Computed values

We ran rev-vdW-DF2 on palladium sulfide (Pd2S3) [#59] and found that its volume per atom is 21.3 Å³/atom.